amorphous InGaZnO4 of low density (5.24 g/cm³), Ga atom (bonded to 4 O; 3.26 Å from the defect) at an O vacancy holding one H (charge +1; as H on metal; the missing O was bonded to 2 In and 1 Ga; nearest metals Ga at 1.8 Å, In at 2.3 Å, In at 2.4 Å, Ga at 3.3 Å and In at 3.4 Å)
functional: HSE06 on r2SCAN geometries
remark: such values missed their lab check; a learned potential made the glass
quadrupole coupling C_Q of ⁷¹Ga: -21.3 MHz